Computed values

Calculations on Mg2ZnF6 [Pnnm] with r²SCAN yield a quadrupole coupling size (Zn) of 9.62 MHz and a highest NQR line (Zn) of 2.67 MHz. Calculations on LaPtAl4Ge2 [R-3m] with r²SCAN yield a quadrupole coupling size (Ge) of 14.6 MHz and a highest NQR line (Ge) of 2.43 MHz. With r2SCAN+U, we obtain for In₂CrSbO₈ [Cmmm, No. 65] a quadrupole coupling size (Cr) of 5.35 MHz, a highest NQR line (Cr) of 2.68 MHz, a field gradient Vzz (Sb) of 12.6 ×10²¹ V/m², a field gradient's asymmetry (Sb) of 0.82, a quadrupole coupling size (Sb) of 166 MHz and a highest NQR line (Sb) of 45.2 MHz. With r²SCAN, we obtain for La2CrGa6 [Fm-3m] a quadrupole coupling size (Cr) of 1.93 MHz, a highest NQR line (Cr) of 0.964 MHz, a field gradient Vzz (Ga) of -1.67 ×10²¹ V/m², a field gradient's asymmetry (Ga) of 0.03, a quadrupole coupling size (Ga) of 6.89 MHz and a highest NQR line (Ga) of 3.44 MHz. Calculations on LaNiGa₆ intermetallic [P4/mmm, No. 123] with r²SCAN yield a quadrupole coupling size (Ni) of 4.44 MHz and a highest NQR line (Ni) of 2.22 MHz. With r2SCAN+rVV10, we obtain for barium strontium aluminum oxide (BaSr₂AlO) [P4/mmm, No. 123] a quadrupole coupling size (Sr) of 74.0 MHz, a highest NQR line (Sr) of 12.3 MHz, a field gradient Vzz (Al) of 1.31 ×10²¹ V/m², a field gradient's asymmetry (Al) of 0.93, a quadrupole coupling size (Al) of 4.65 MHz and a highest NQR line (Al) of 1.24 MHz. With r²SCAN, we obtain for CrPd₂Au₆ intermetallic [C2/m, No. 12] a quadrupole coupling size (Pd) of 36.8 MHz and a highest NQR line (Pd) of 11.0 MHz. Calculations on magnesium titanium tantalum nitride (Mg₂TiTa₂N₆) [C2/m, No. 12] with r²SCAN yield a quadrupole coupling size (Ti) of 36.7 MHz, a highest NQR line (Ti) of 7.85 MHz, a field gradient Vzz (Ta) of 9.74 ×10²¹ V/m², a field gradient's asymmetry (Ta) of 0.07, a quadrupole coupling size (Ta) of 747 MHz and a highest NQR line (Ta) of 160 MHz. With r2SCAN+rVV10, we obtain for cesium cadmium zirconium sulfide (Cs₂CdZrS₄) [Fddd, No. 70] a quadrupole coupling size (S) of 11.8 MHz and a highest NQR line (S) of 5.94 MHz. With r2SCAN+rVV10, we obtain for silver mercury protactinium bromide (AgHgPaBr₆) [P3̄1c, No. 163] a quadrupole coupling size (Br) of 79.6 MHz and a highest NQR line (Br) of 40.3 MHz. Calculations on MgZr₂Rh₂ intermetallic [Immm, No. 71] with r²SCAN yield a quadrupole coupling size (Zr) of 2.17 MHz, a highest NQR line (Zr) of 0.620 MHz, a field gradient Vzz (Rh) of 11.1 ×10²¹ V/m² and a field gradient's asymmetry (Rh) of 0.52. With r²SCAN, we obtain for barium calcium iridium germanide (Ba₂CaIr₄Ge₄) [Cmcm, No. 63] a quadrupole coupling size (Ca) of 6.99 MHz and a highest NQR line (Ca) of 1.50 MHz.